DFT results

orthorhombic HfGeSi2O8 (space group Pmm2, orthorhombic), superlattice with a 2 + 2 repeat
functional: PBE
harmonic average of the effective mass of holes over crystal directions: 1.599 m_0